Computed values

formula & space group & method & lattice parameter along the a axis [Å] & c-axis lattice parameter [Å] & crystal density [g/cm³] & average nearest-neighbour interatomic distance [Å] & average distance from La to its 2 nearest neighbors [Å] \\
\hline
hexagonal La$_{6}$CoSn$_{2}$ & P$\bar{6}$2m, hexagonal & GGA-PBEsol & 8.367 & 4.308 & 7.182 & 3.114 & 3.089 \\